Within WC, the (100) surface of LaOsGe3 in I4mm (13.2 Å film) (remark: doubtful: it includes the strain energy of another functional's geometry) is found to have a γ$_{surf}$ of 1.3 J/m2.